First-principles data

Formula & Symmetry & Case & Method & Remark & Diffusion barrier of interstitial copper along the most favourable path [eV] \\
\hline
orthorhombic HfO$_{2}$ & Pbca & ion: Cu, by: interstitial, directions: 1 & r2SCAN (on a learned potential's structures, which DFT didn't relax again where its forces were small, with any size correction from that potential's own relaxations) & - & 1.88 \\
SrLaAlO4 & I4mm & ion: Cu, by: interstitial, directions: 1 & r2SCAN (on a learned potential's structures, which DFT didn't relax again where its forces were small, with any size correction from that potential's own relaxations) & here with no correction for the supercell's size & 0.71 \\
Bi2O3 & R-3 & ion: Cu, by: interstitial, directions: 1 & r2SCAN (on a learned potential's structures, which DFT didn't relax again where its forces were small, with any size correction from that potential's own relaxations) & - & 1.21 \\
magnesite (CMgO$_{3}$) & - & ion: Cu, by: interstitial, directions: 1 & r2SCAN (on a learned potential's structures, which DFT didn't relax again where its forces were small, with any size correction from that potential's own relaxations) & - & 0.75 \\
orthorhombic CrO$_{4}$P & Pnma & - & r2SCAN (on a learned potential's structures, which DFT didn't relax again where its forces were small, with any size correction from that potential's own relaxations) & - & 2.02 \\
rhombohedral Fe$_{6}$O$_{32}$Ti$_{6}$Zn$_{11}$ & R$\bar{3}$m & ion: Cu, by: interstitial, directions: 1 & r2SCAN+U (on a learned potential's structures, which DFT didn't relax again where its forces were small, with any size correction from that potential's own relaxations) & - & 1.88 \\
hexagonal BaO$_{3}$Sn & P6$_{3}$/mmc & ion: Cu, by: interstitial, directions: 1 & r2SCAN (on a learned potential's structures, which DFT didn't relax again where its forces were small, with any size correction from that potential's own relaxations) & - & 3.33 \\
cubic CaO$_{4}$Sr$_{3}$ & Pm$\bar{3}$m & - & r2SCAN (on a learned potential's structures, which DFT didn't relax again where its forces were small, with any size correction from that potential's own relaxations) & - & 0.7 \\
cubic Ba$_{3}$O$_{12}$Sc$_{2}$W$_{2}$ & Pn$\bar{3}$m & ion: Cu, by: interstitial, directions: 1 & r2SCAN (on a learned potential's structures, which DFT didn't relax again where its forces were small, with any size correction from that potential's own relaxations) & - & 3.74 \\
AlO$_{3}$Sc perovskite & - & - & r2SCAN (on a learned potential's structures, which DFT didn't relax again where its forces were small, with any size correction from that potential's own relaxations) & here with no correction for the supercell's size & 0.46 \\
orthorhombic MoO$_{4}$P & Cmcm & ion: Cu, by: interstitial, directions: 1 & r2SCAN (on a learned potential's structures, which DFT didn't relax again where its forces were small, with any size correction from that potential's own relaxations) & - & 2.01 \\
orthorhombic HfO$_{6}$Zr$_{2}$ & Pbca & - & r2SCAN (on a learned potential's structures, which DFT didn't relax again where its forces were small, with any size correction from that potential's own relaxations) & - & 1.77 \\
tetragonal Ca$_{5}$Mg$_{4}$O$_{24}$V$_{6}$ & I4$_{1}$22 & ion: Cu, by: interstitial, directions: 1 & r2SCAN+U+rVV10 (on a learned potential's structures, which DFT didn't relax again where its forces were small, with any size correction from that potential's own relaxations) & - & 3.37 \\
cubic Ge$_{2}$Lu$_{2}$O$_{7}$ & - & ion: Cu, by: interstitial, directions: 1 & r2SCAN (on a learned potential's structures, which DFT didn't relax again where its forces were small, with any size correction from that potential's own relaxations) & - & 1.89 \\
cubic O$_{8}$V$_{3}$Zn$_{2}$ & P4$_{3}$32 & ion: Cu, by: interstitial, directions: 1 & r2SCAN+U+rVV10 (on a learned potential's structures, which DFT didn't relax again where its forces were small, with any size correction from that potential's own relaxations) & - & 2.28 \\
orthorhombic N$_{3}$WY & Pnma & ion: Cu, by: interstitial, directions: 1 & r2SCAN (on a learned potential's structures, which DFT didn't relax again where its forces were small, with any size correction from that potential's own relaxations) & - & 0.31 \\